With GGA-PBEsol, we obtain for BeMgSi2As3P [P1] a longitudinal wave velocity of the polycrystalline aggregate of 6.042 km s⁻¹, a S-wave velocity of the polycrystalline material of 3.377 km s⁻¹ and a Debye temperature from elastic constants of 409.5 K.